compound; space group; method; result
La2InSbO7; Imma; r2SCAN meta-GGA; "mean Bader basin volume (La) 18.2 Å³; mean Bader basin volume (In) 12.0 Å³; mean Bader basin volume (Sb) 9.3 Å³; mean Bader basin volume (O) 14.0 Å³"
Cu2La2Ba4O9; P-4n2, #118; r2SCAN+U; "energy above hull 0.0 meV/atom; density 6.44 g/cm³"
FeAgO3; R-3, #148; r2SCAN+U; net magnetic moment 0.60 μB per atom
MnNa2N2; Ibam, #72; r2SCAN meta-GGA; volume 13.0 Å³ per atom
ZrBa4N4; P-1, #2; r2SCAN meta-GGA; volume 22.6 Å³ per atom
HgAg2SiTe2Se2; C2, #5; r2SCAN+rVV10; "field gradient Vzz (Se) 23.6 ×10²¹ V/m²; field gradient's asymmetry (Se) 0.55"
MnTaTe4; C2/m; r2SCAN+rVV10; "mean Bader basin volume (Mn) 12.6 Å³; mean Bader basin volume (Ta) 15.7 Å³; mean Bader basin volume (Te) 34.6 Å³"
C8H7CuF3N4O4S; Cc, #9; r2SCAN+rVV10; "mean Bader charge (Cu) 1.21 e; mean Bader charge (C) 0.68 e; mean Bader charge (O) -1.34 e; mean Bader charge (N) -1.07 e; mean Bader charge (H) 0.22 e; mean Bader charge (S) 3.49 e"
RhIn7GeO8; F-43m, #216; r2SCAN meta-GGA; "gap slope with pressure 22.8 meV/GPa; calculated gap slope with log volume -2.94 eV; calculated least direct gap slope with log volume -2.79 eV; hydrostatic bulk modulus 129 GPa"
LiSnPO5H; P-1, #2; r2SCAN meta-GGA; volume 11.9 Å³ per atom
xanthoconite Ag3AsS3; -; r2SCAN meta-GGA; "mean Bader basin volume (Ag) 20.7 Å³; mean Bader basin volume (As) 20.6 Å³; mean Bader basin volume (S) 23.3 Å³"
VNb; Pm-3m, #221; r2SCAN meta-GGA; "plasma frequency 6.57 eV; rms Fermi velocity 4.00 ×10⁵ m/s; resistivity times mean free path 5.06 ×10⁻¹⁶ Ω m²"